* monoclinic hafnium(IV) oxide (P2_1/c, No. 14), In-vacancy pair (In_Hf–V_O), global-minimum configuration found for each charge state: HSE06 (remark: not checked against measurements) minimum principal component of the elastic dipole tensor, charge state -1, Fermi level at the valence band maximum (positive for expansion) 0.0 eV, P2 (principal elastic dipole components ordered P1 ≤ P2 ≤ P3, positive = expansive), q = -1, EF = E_VBM 1.3 eV, elastic dipole tensor, max. principal value (q = -1, EF at VBM, > 0 for expansion) 3.0 eV
* α-quartz GeO2 (P3121), interstitial Zr, in the lowest form on its migration path: PBEsol (remark: a rival form or path lies close; not checked against measurements) minimum principal component of the elastic dipole tensor, charge state +4, Fermi level at the valence band maximum (positive for expansion) -4.8 eV, P2 (principal elastic dipole components ordered P1 ≤ P2 ≤ P3, positive = expansive), q = +4, EF = E_VBM -0.3 eV, elastic dipole tensor, max. principal value (q = +4, EF at VBM, > 0 for expansion) 5.2 eV
* α-quartz SiO2 (P3221), Mg on Si's site next to Mg on Si's site, in its lowest form at each charge: r2SCAN (remark: depends on the cell's size; not checked against measurements) lowest eigenvalue of the elastic dipole tensor in charge state 0 (positive for lattice expansion) -3.4 eV, intermediate principal elastic dipole component, charge 0 (sign convention: positive = expansive) 5.5 eV, largest principal value of the elastic dipole tensor in charge state 0 (positive for lattice expansion) 11.4 eV
* α-Al2O3 (R-3c), Sc on Al's site, in its lowest form at each charge: DD-r2SCAN (remark: the supercell may bias an open shell's anisotropy; not checked against measurements) minimum principal component of the elastic dipole tensor, charge state +1, Fermi level at the valence band maximum (positive for expansion) 13.4 eV, P2 (principal elastic dipole components ordered P1 ≤ P2 ≤ P3, positive = expansive), q = +1, EF = E_VBM 15.6 eV, elastic dipole tensor, max. principal value (q = +1, EF at VBM, > 0 for expansion) 21.1 eV
* elemental silicon, In-Pt pair (In_Si–Pt_Si), global-minimum configuration found for each charge state: DD-r2SCAN lowest eigenvalue of the elastic dipole tensor in charge state 0 (positive for lattice expansion) 2.1 eV, intermediate principal elastic dipole component, charge 0 (sign convention: positive = expansive) 4.1 eV, largest principal value of the elastic dipole tensor in charge state 0 (positive for lattice expansion) 12.5 eV
* gallium mononitride, Zn-Zn pair (Zn_Ga–Zn_Ga), global-minimum configuration found for each charge state: DD-r2SCAN (remark: not checked against measurements) lowest eigenvalue of the elastic dipole tensor in charge state 0 (positive for lattice expansion) 1.5 eV, intermediate principal elastic dipole component, charge 0 (sign convention: positive = expansive) 2.1 eV, largest principal value of the elastic dipole tensor in charge state 0 (positive for lattice expansion) 8.7 eV
* 4H-carborundum (P6_3mc, No. 186), P-vacancy pair (P_Si–V_Si), global-minimum configuration found for each charge state: r2SCAN (remark: not checked against measurements) minimum principal component of the elastic dipole tensor, charge state -2, Fermi level at the valence band maximum (positive for expansion) -3.4 eV, P2 (principal elastic dipole components ordered P1 ≤ P2 ≤ P3, positive = expansive), q = -2, EF = E_VBM 0.7 eV, elastic dipole tensor, max. principal value (q = -2, EF at VBM, > 0 for expansion) 8.8 eV
* monoclinic zirconium(IV) oxide, La-Ta pair (La_Zr–Ta_Zr), global-minimum configuration found for each charge state: HSE06 (remark: the supercell may bias an open shell's anisotropy; not checked against measurements) minimum principal component of the elastic dipole tensor, charge state -1, Fermi level at the valence band maximum (positive for expansion) 9.4 eV, P2 (principal elastic dipole components ordered P1 ≤ P2 ≤ P3, positive = expansive), q = -1, EF = E_VBM 14.6 eV, elastic dipole tensor, max. principal value (q = -1, EF at VBM, > 0 for expansion) 19.0 eV
* aluminium nitride, Sc-Si pair (Sc_Al–Si_Al), global-minimum configuration found for each charge state: DD-r2SCAN (remark: not checked against measurements) lowest eigenvalue of the elastic dipole tensor in charge state 0 (positive for lattice expansion) 6.3 eV, intermediate principal elastic dipole component, charge 0 (sign convention: positive = expansive) 7.6 eV, largest principal value of the elastic dipole tensor in charge state 0 (positive for lattice expansion) 9.9 eV
* cubic diindium trioxide, Ge-N pair (Ge_In–N_O), global-minimum configuration found for each charge state: r2SCAN (remark: not checked against measurements) lowest eigenvalue of the elastic dipole tensor in charge state 0 (positive for lattice expansion) -10.5 eV, intermediate principal elastic dipole component, charge 0 (sign convention: positive = expansive) -10.0 eV, largest principal value of the elastic dipole tensor in charge state 0 (positive for lattice expansion) -7.3 eV
* hafnium(IV) silicate (I4_1/amd, No. 141), interstitial Fe (Fe_i), lowest-energy state along the hop path: PBEsol (remark: the supercell may bias an open shell's anisotropy; not checked against measurements) minimum principal component of the elastic dipole tensor, charge state +3, Fermi level at the valence band maximum (positive for expansion) 12.5 eV, P2 (principal elastic dipole components ordered P1 ≤ P2 ≤ P3, positive = expansive), q = +3, EF = E_VBM 12.8 eV, elastic dipole tensor, max. principal value (q = +3, EF at VBM, > 0 for expansion) 21.6 eV